Simulation summary

With r2SCAN meta-GGA, we obtain for NiCo₁₀Mn (Pmm2) (remark: doubtful: the result may owe much to the strain of another method's geometry) a net magnetic moment of 1.74 μB per atom.
Calculations on Pt₂Co₃Fe₃ (Fmmm) with HSE06 hybrid DFT (remark: doubtful: it relaxed to a cell whose proportions differ from the given one's by over 8%) yield a net magnetic moment of 2.07 μB per atom.
With HISS, we obtain for the (110) surface of Fe2HfF8 (I-42m) (10.4 Å film) a net magnetic moment of 0.73 μB per atom.
Calculations on a (110)-oriented surface of GaZnFe₄ (C2/m) (7.0 Å thick film) with DFT (PBEsol) yield a net magnetic moment of 1.47 μB per atom.
Calculations on a (112̄0)-oriented surface of NdNaSe₂ (R3̄m) (8.4 Å thick film) with DFT (PBEsol) yield a net magnetic moment of 0.75 μB per atom.
Calculations on HgMnCa₄O₆ (C2/m) with HSE06 hybrid DFT yield a net magnetic moment of 0.42 μB per atom.
With r2SCAN meta-GGA, we obtain for a (001)-oriented surface of SnTi₄Te₈ (F4̄3m) (5.6 Å thick film) a net magnetic moment of 0.27 μB per atom.
With HSE06 hybrid DFT, we obtain for Cr₂Zr₂HfN₅ (C2/m) a net magnetic moment of 0.53 μB per atom.
With rev-vdW-DF2, we obtain for Al₂Ru₃Cr (Cmmm) a net magnetic moment of 0.14 μB per atom.
With r2SCAN meta-GGA, we obtain for a (101̄0)-oriented surface of CrHf₂B₆ (P6/mmm) (13.8 Å thick film) a net magnetic moment of 0.18 μB per atom.
Calculations on a (100) film of NiPt₃ (around 8 angstroms thick, outermost nickel swapped out for vanadium) with r2SCAN meta-GGA yield a net magnetic moment of 0.30 μB per atom.
Calculations on Ni₂PdPt₂Fe₂ (C2/m) with DFT (PBEsol) yield a net magnetic moment of 1.15 μB per atom.
Calculations on a (100)-oriented surface of IrFe₃ (Pmmn) (4.0 Å thick film) with PBEsol+SOC yield a net magnetic moment of 1.84 μB per atom.
Calculations on a (001) film of iron difluoride (around 10 angstroms thick, outermost fluorine swapped out for chlorine) with r2SCAN meta-GGA yield a net magnetic moment of 1.33 μB per atom.
Calculations on a (110) film of AlPt₂Co₃ (thickness ≈ 8 Å, indexed as {110} in the underlying tetragonal cell) with DFT (PBEsol) yield a net magnetic moment of 0.83 μB per atom.
With DFT-LDA, we obtain for VGeO₄ (I4₁md) a net magnetic moment of 0.17 μB per atom.